Simulation summary

- AuHfN in Pmmn: DFT-HSE06 calculated SOC-corrected band gap 0.00 eV